Computed values

compound, symmetry, case, method, minimum optical phonon frequency ω_min at the Γ point (imaginary modes negative) [cm-1]
Sn2TiS5Se, Cm, -, r²SCAN+rVV10, -69.13
rhombohedral ScYO2, R-3m, on the lattice of LaYO2, MACE-MPA-0 (machine-learned potential), -262.6